Computed values

FrKTe5 (space group Cm) by HSE06 → computed minimum direct energy gap 1.23 eV, computed band gap in the presence of spin-orbit coupling 0.84 eV, computed lowest direct energy gap with spin–orbit effects 1.13 eV
GeNbTi (space group #129) by r²SCAN → real dielectric function ε1(633 nm) 2.2, imaginary part of the dielectric function at 633 nm 20
Ag4Al2MgSr (space group #166) by r²SCAN → (ρλ)_max (worst transport axis) 19.6 ×10⁻¹⁶ Ω m²
SrPd3O6 (space group Cmmm) by r²SCAN → real dielectric function ε1(633 nm) 10, imaginary part of the dielectric function at 633 nm 11
Al7CuLa2 (space group #99) by r²SCAN → Al 3p orbital occupancy per atom 2.1, occupied Al 3p band centre relative to EF -3.33 eV
Pd7Pt4Ru (space group #164) by r²SCAN → average volume per atom 14.9 A^3/atom
Cr5RbS8 (space group #12) by r²SCAN → antiferromagnetic ordering temperature 134 K, mean-field transition temperature TMF 257 K, paramagnetic Curie temperature θp 61 K
TaVRuGa (space group F-43m) by r²SCAN → 400–700 nm absorption cross section per volume of a sphere in water in the small-particle limit 5.4 μm²/μm³, 700–1350 nm absorption cross section per volume of a sphere in water in the small-particle limit 0.54 μm²/μm³
Au4Sr3Zn2 (space group #12) by r²SCAN → spectral extent of optical hyperbolicity 0.00 eV, mean imaginary part of the interband dielectric function from 800 to 2500 nm 28
MgP2Si (space group #33) by r²SCAN → average volume of magnesium atoms by Bader partitioning 6.8 Å³, average volume of silicon atoms by Bader partitioning 8.8 Å³, average volume of phosphorus atoms by Bader partitioning 34.1 Å³
F2O2PdRaSr (space group #107) by r²SCAN → plasma frequency ωp 1.67 eV, √⟨v_F²⟩ 2.67 ×10⁵ m/s, bulk resistivity × electron mean free path 73.6 ×10⁻¹⁶ Ω m², smallest intraband plasma frequency 0.02 eV, plasma frequency along the direction where it is highest 2.05 eV, ρλ product along the best axis 49.1 ×10⁻¹⁶ Ω m²
NaAg2PS4 (space group I-42m) by r²SCAN → in-plane electron effective mass m*ab 0.29 mₑ, effective electron mass in the c direction 0.28 mₑ